Task: estimate the DD-r²SCAN result for interstitial Mo in 4H-SiC [P63mc] (in its lowest form at each charge) (remark: the spin is unsure; not checked against measurements).
Answer: relaxation volume (charge +2, Fermi level at the valence band top) 14.7 Å³, relaxation volume (charge +2, Fermi level at the conduction band bottom) 15.7 Å³, slope of the formation energy with tensile biaxial strain in the (001) plane (charge +2, Fermi level at the valence band top) -539 meV/%, slope of the formation energy with tensile strain under uniaxial stress along [100] (charge +2, Fermi level at the valence band top, minimum over orientations) -243 meV/% and slope of the formation energy with tensile strain under uniaxial stress along [100] (charge +2, Fermi level at the valence band top, maximum over orientations) -201 meV/%

Q: What does r²SCAN ΔSCF give for a hydroxyl's O at interstitial H (charge -1; with two electrons trapped on metals) in amorphous indium zinc oxide with an atomic In:Zn ratio of 1:3 (remark: a learned potential made the glass; most sites may ionize in a larger cell; some sites include a lasting rearrangement of the glass; most sites are probably less stable than at charge +1)?
A: The scatter (1σ) of the core-level O 1s binding-energy shift (over 16 sites) is 0.48 eV.

Task: estimate the DD-RSH-CAM result for Mg in an interstitial position in tetragonal ZrO$_{2}$ [#137].
Answer: distance from the Mg atom to its nearest neighbour, O (charge +2) 1.97 Å and distance from the Mg atom to its nearest neighbour, O (charge +1) 1.96 Å

Task: estimate the ωB97X-D3(BJ) result for gaseous InMe2Cl⁻ (doublet, anion of: chlorodimethylindium).
Answer: Hirshfeld charge on the In atom 0.14 e, Hirshfeld charge on each methyl ligand -0.33 e, Hirshfeld charge on the Cl atom -0.48 e, Hirshfeld spin population on the In atom 0.72, Hirshfeld spin population on each methyl ligand 0.12 and Hirshfeld spin population on the Cl atom 0.05